Computed values

Chlorine hopping between interstitial positions in tetragonal SnO (q = +1) was studied in HSE, where its migration barrier in the (0 0 1) plane equals 1.21 eV. Within RPA+ on HSE06's orbitals, chromium hopping between interstitial positions in 4H-SiC (q = 0) (remark: At the highest saddle the closed shell isn't the lowest electronic state; If the spin changes on the way, to 2 unpaired electrons, the barrier in r2SCAN in the smaller cell could be as low as 3.01 eV; If the spin changes on the way, to 4 unpaired electrons, the barrier in r2SCAN could be as low as 2.60 eV; If the spin changes on the way, to 4 unpaired electrons, the barrier in HSE06 could be as low as 2.50 eV; this method missed its lab check) is found to have a migration barrier in the (0 0 1) plane of 3.45 eV. Ar migration by the interstitial mechanism in ZrO2 (monoclinic, charge 0) was studied in HSE (remark: this method missed its lab check), where its migration barrier in the (1 0 0) plane equals 2.25 eV. Lanthanum hopping between interstitial positions in ZnO (q = +3) was studied in r²SCAN (remark: In r2SCAN a form with the displaced host atom further from the guest, or the host further rearranged, lies up to 0.5 eV below the lowest compact form), where its Em (3D) equals 1.25 eV. Molybdenum hopping between interstitial positions in GaN (q = +3, unpaired electrons: 3) was studied in HSE (remark: If the spin changes on the way, to 1 unpaired electrons, the barrier in r2SCAN could be as low as 1.70 eV; If the spin changes on the way, to 1 unpaired electrons, the barrier in HSE06 could be as low as 1.93 eV), where its migration barrier in the (0 0 1) plane equals 2.05 eV. Within HSE06 on a learned potential's paths, magnesium hopping between interstitial positions in Mg3ZnO4 (Cm) (ion charge: 2, path: the easiest) is found to have a migration energy ΔEm of 0.73 eV. Scandium hopping between interstitial positions in ScSb3Te6 (R-3m) (ion charge: 3, path: the easiest) was studied in HSE06 on a learned potential's paths, where its migration energy ΔEm equals 0.99 eV. Boron hopping between interstitial positions in W2MoMn3B4 (Amm2) (path: the easiest) was studied in r²SCAN on a learned potential's paths, where its migration energy ΔEm equals 2.00 eV. Silicon hopping between interstitial positions in C40 TaSi2 (P6_222) (path: the easiest) was studied in r²SCAN on a learned potential's paths, where its migration energy ΔEm equals 0.51 eV. Within RPA+ on r²SCAN's orbitals, indium hopping between interstitial positions in zincblende BN (q = +3) (remark: In r2SCAN a form with the displaced host atom further from the guest, or the host further rearranged, lies up to 0.3 eV below the lowest compact form; this method missed its lab check) is found to have an Em (3D) of 4.88 eV. Vacancy-assisted diffusion of substitutional aluminum on gallium sites in β-Ga2O3 (q = -3) was studied in RPA+ on HSE06's orbitals (remark: r2SCAN's barrier changed by -0.31 eV from the smaller supercell to the larger, so it may not be converged in the cell's size; r2SCAN's value in the smaller cell, where this and the later corrections are taken, differs from the larger cell's by 0.31 eV; this method missed its lab check), where its ΔEm ([0 1 0] direction) equals 2.18 eV. Within CCSD(T) embedded in RPA+, Cu migration by the interstitial mechanism in TiO2 (rutile, charge +2, unpaired electrons: 1) (remark: this method missed its lab check) is found to have a ΔEm ([0 0 1] direction) of 0.21 eV. Within r²SCAN, vacancy-assisted diffusion of substitutional fluorine on oxygen sites in zircon-type ZrSiO4 (q = +3) (remark: The r2SCAN search in 324 sites also met a path whose top is at only about 2.3 eV) is found to have an Em (3D) of 3.08 eV and a maximum saddle-point energy of jumps in which the solute moves of 3.06 eV. Thorium vacancy diffusion in fluorite-type ThO2 (q = -4) was studied in RPA+ on HSE06's orbitals (remark: not checked against measurements), where its migration barrier for a nearest-neighbor hop of 3.96 Å equals 5.79 eV. Vacancy-assisted diffusion of substitutional tellurium on arsenic sites in GaAs (q = -2) was studied in HSE, where its Em (3D) equals 3.16 eV and its maximum saddle-point energy of jumps in which the solute moves equals 3.02 eV. Within RPA+ on HSE06's orbitals, carbon hopping between interstitial positions in rhombohedral YOF (q = -2) (remark: At the highest saddle the closed shell isn't the lowest electronic state; this method missed its lab check) is found to have a migration barrier in the (0 0 1) plane of 2.56 eV.